Calculated properties

## hydroxylated (-111)-oriented monoclinic HfO2 surface with 2.3 × 10¹⁴ terminal and 2.3 × 10¹⁴ bridging OH per cm², band of the symmetric Ru-C stretch of CH bonded to two C and Ru (mixed with the bend of OH bonded to Hf and Ru; one mode per cell) at the reacting site after the step O-H* + Ru(EtCp)(dmpd) → O-Ru(EtCp)* + Hdmpd (dmpd = 2,4-dimethylpentadienyl), A_cell = 1.3 nm²
r²SCAN+rVV10 results
remark: not checked against measurements; the product may have lower forms
integrated IR absorption intensity per cell, polarised along the surface normal: 4.5 km/mol

## Co replacing Ti at the coherent interface between C54-TiSi2(001) and O-terminated α-quartz SiO2(0001), replacing Ti 1.8 Å from the interface plane, one solute atom every 0.59 nm², surface cells coinciding 1:1, rotation angle 0.1°, SiO2 strained -2.9%/-3.4%, a-shortest, c-longest axis setting
r²SCAN results
remark: not checked against measurements; an idealized interface, with no sites tried inside the SiO2
segregation energy relative to a substitutional site in bulk TiSi2 (negative = favorable segregation): -0.90 eV

## gaseous SnCl4(NMe3), name: tetrachloro(trimethylamine)tin
binary-encounter-Bethe (BEB) theory on G0W0 levels//ωB97X-D3(BJ) results
remark: this method missed its lab check
maximum total EI cross section: 28.4 Å²

## amorphous In-Zn oxide (In:Zn = 5:1), O atom (bonded to 4 In; 2.52 Å from the defect) at an O vacancy (charge +2; the missing O was bonded to 4 In; nearest metals In at 2.0 Å, In at 2.5 Å, In at 2.9 Å, In at 3.0 Å and Zn at 3.2 Å)
LAK on r²SCAN geometries results
remark: such values missed their lab check; a learned potential made the glass; includes a lasting rearrangement of the glass
¹⁷O NMR quadrupolar coupling parameter C_Q: 1.96 MHz

## oxidation of the Si–H bond in the silicon cluster model SiH(SiH3)(OH)–H by peracetic acid in water, multistep oxidation in 1 M etchant with 3 extra explicit solvent waters
LC-ωPBE-D3(BJ)/SMD//B3LYP-D4 results
remark: this method missed its lab check; the change with temperature is unreliable
lg(k/s⁻¹) per bond from Eyring theory at 80 °C and c(etchant) = 1 mol/L: -5.5

## CuCl(110), ligand transfer Cl* + Zn(CH3)2 → CH3* + ZnCl(CH3), which hands CH3 to a top Cu atom (originally bonded to 3 Cl), 1.60 nm² cell
RPBE//r²SCAN+rVV10 results
remark: not checked against measurements; the whole slab distorted, so it may not be the real surface
ΔE_ads before reaction (negative if bound): 0.42 eV
reaction energy to the adsorbed products, referenced to the separated reactants, excluding desorption: 0.42 eV
reaction energy from the separated reactants to the separated products, in the surface's lowest form found: 0.11 eV

## β-Si3N4(0001) surface with 6.0 Cl atoms and 6.0 NH groups per nm², etch step (*N)SiCl3 + HCl(g) + H2O(g) → *NH + H2O(g) + SiCl4(g) (HCl breaking the last Si-N back bond, with H2O as the proton's relay; once the site has reacted with 2 HCl), 1.50 nm² slab model
transition-state theory on HSE06-D3(BJ)//r²SCAN+rVV10 with a ωB97M-V cluster correction results
remark: r2SCAN+rVV10 missed its lab check on barriers; includes the strain of a crowded layer
log₁₀ of the surface reaction rate constant k (s⁻¹) from the adsorbed state at 25 °C: -16.9
log₁₀ of the surface reaction rate constant k (s⁻¹) from the adsorbed state at 250 °C: -5.1
log₁₀ of the surface reaction rate constant k (s⁻¹) from the adsorbed state at 600 °C: 1.1

## NiSi (Pnma, #62), randomly distributed Ti_Ni substitutional defects, 3.1 defects per 100 lattice sites, i.e. 6% of the Ni sublattice
GGA-PBEsol results
density: 5.92 g/cc
volume dilatation referred to a perfect lattice of as many sites (uncertain by no less than 0.5 percentage points): 2.1 %

## fluorinated monoclinic ZrO2(-111), with 18.0 F per nm², reaction Zr(Me2amd)* + 3 F* → Zr vacancy + ZrF3(Me2amd)(g) (Me2amd = N,N'-dimethylacetamidinate) at a top Zr atom (originally bonded to 6 F; already out on the surface, 6.4 Å from its lattice site), in a rebuilt form of the surface, 1.33 nm² cell
HSE06-D3(BJ)//r²SCAN+rVV10 results
remark: not checked against measurements; includes a rearrangement of the surface; the surface has many rebuilt forms, and lower ones may exist; the surface is metastable, as it has a lower form
desorption energy of the volatile etch product: 3.03 eV

## Ti(CH3)Cl3 adsorbed on Al-terminated Al3Ti(110) precovered with 10.0 Cl per nm², 1.4 nm² cell
rev-vdW-DF2 results
remark: this method missed its lab check on clean surfaces; the surface itself rearranges; an adsorbed state may be short-lived; the layer has a lower arrangement that the search missed; may include a further rebuilding of the surface; the clean surface was searched harder than the layer; it binds differently on the clean surface
ΔE_ads relative to the clean surface (positive = weaker adsorption): 1.83 eV

## amorphous In-Ga-Zn-O (In:Ga:Zn = 1:4:1), H atom (neighbours Ga at 1.53 Å (which has 3 O); nearest O at 2.55 and 2.58 Å) at an O vacancy holding one H (charge -1; as H on metal; the missing O was bonded to 3 Ga; nearest metals Ga at 1.6 Å, Ga at 1.7 Å, Ga at 2.1 Å, Ga at 3.4 Å and Ga at 3.5 Å)
r²SCAN results
remark: such values missed their lab check, which had only other elements; a learned potential made the glass; metals trap two of the electrons, and in HSE06 such forms are almost never as stable as charge +1
C_Q(²H): 0.081 MHz
asymmetry parameter of the nuclear quadrupole interaction: 0.05

## antiparallel bilayer of GaSe-type AlSe on GaSe with its upper layer shifted 7/12 of the cell's long diagonal from AbbA AccA stacking, sites lettered from the bottom, anions in capitals, strained to a common lattice, AbbA BaaB is at 1/3
r²SCAN+rVV10 results
remark: not checked against measurements
stacking energy relative to AbbA BaaB: 9.33 meV per unit cell
vertical separation between the closest atomic planes of neighboring layers: 3.402 Å
potential step ΔV (upper minus lower vacuum): 38.9 mV

## Cu(2 ML)/Mo(110) (pseudomorphic)
GGA-PBEsol results
remark: the added element's arrangement is assumed
WF: 4.40 eV

## one Sn atom on suspended single-layer 1H-MoSe2 with one O substituting for Se on the upper side
HSE06+rVV10 on r²SCAN+rVV10 geometries results
remark: not checked against measurements; assumes that the spin changes freely
through-layer migration barrier for an atom landing on the upper face, relative to its landing site: 3.80 eV
permeation barrier through the sheet from the lower side, relative to the adsorption site where the atom lands: 3.40 eV

## aqueous cleavage of the Si-O bond of Si-OH at a corner of the cube Si8O12, whose other corners bear H (a cluster model of SiO2) by water, in neat water with 3 additional explicit waters, associative route
ωB97M-V/SMD//B3LYP-D4 results
remark: this method missed its lab check; in ωB97M-V/SMD it lies below a neighboring minimum, so is no barrier from that side
TS2 free energy vs. free reactants (2 H transfers, 25 °C): 91.0 kJ mol⁻¹
ΔG(separated reactants → TS3) at 25 °C with 2 H transfers in TS3: 89.0 kJ mol⁻¹

## cubic diamond (C), Ge–Be complex (Ge(C)–Be(C)), minimum-energy configuration at every charge state
DD-r²SCAN results
minimum principal component of the elastic dipole tensor, charge state -1, Fermi level at the valence band maximum (positive for expansion): 24.7 eV
middle eigenvalue of the elastic dipole tensor, charge state -1, E_F at the valence band maximum (positive for lattice expansion): 45.7 eV
largest principal elastic dipole component, q = -1, Fermi level referenced to and set at the VBM (positive sign for lattice dilation): 45.7 eV